DFT results

Task: estimate the r²SCAN + T-matrix and Boltzmann transport result for Sb on Ga's site in zinc-blende GaAs (F-43m) (neutral, 1e20 defects/cm³) (remark: this method missed its lab check; rough, as its electronic state depends on the k-points).
Answer: mean phonon-defect scattering rate from the mass change alone (0.5 THz) 0.0064 ns⁻¹, mean phonon-defect scattering rate from the mass change alone (1 THz) 0.14 ns⁻¹, mean phonon-defect scattering rate from the mass change alone (1.5 THz) 1.6 ns⁻¹, mean phonon-defect scattering rate from the mass change alone (2 THz) 16 ns⁻¹, mean phonon-defect scattering rate from the mass change alone (3 THz) 11 ns⁻¹ and mean phonon-defect scattering rate from the mass change alone (4 THz) 2.5 ns⁻¹

Q: What does r2SCAN give for an O atom (bonded to 2 In and 1 Ga; 2.81 Å from the defect) at an O vacancy holding two H (charge 0; as two H on metals; the missing O was bonded to 1 In and 2 Ga; nearest metals Ga at 1.8 Å, In at 2.1 Å, Ga at 2.9 Å, Ga at 3.0 Å and Ga at 3.3 Å) in amorphous In-Ga-O with In:Ga = 1:1 (remark: such values missed their lab check; a learned potential made the glass; includes a lasting rearrangement of the glass)?
A: The quadrupole coupling C_Q of ¹⁷O is 5.60 MHz and the field-gradient asymmetry η is 0.44.